DFT-r2SCAN predicts that Ni replacing Si at the Σ3 (111)[1-10] symmetrical tilt grain boundary in C1 NiSi₂ (substituting on the most open Si site, one antisite atom per 0.88 nm²) (remark: not checked against measurements) has an impurity segregation energy with respect to a substitutional lattice site in bulk NiSi₂ (negative if bound) of 2.26 eV. DFT-r2SCAN predicts that Cl substituting for Ni at the coincidence interface of Si-terminated NiSi2(111) with Ti-terminated TiN(111) (solute on the most open Ni site, one per 0.88 nm², 7:12 cell match, 10.9° rotation, TiN strain -2.8% and -2.8%) (remark: not checked against measurements; an idealized interface, with no sites tried inside the TiN; the solute relaxes over 1 Å off that site) has an impurity segregation energy with respect to a substitutional lattice site in bulk NiSi₂ (negative if bound) of -3.08 eV.